DFT results

Formula & Method & Depth of the first electron [eV] & Relaxation energy of the first electron [eV] & Optical depth of the first electron [eV] & Correlation energy U [eV] & Binding energy [eV] \\
\hline
threefold-coordinated oxygen vacancy in polar HfO$_{2}$ at Δμ(O) = −2 eV & r2SCAN (Freysoldt) & 2.23 & 1.04 & 3.27 & 0.528 & 0.000 \\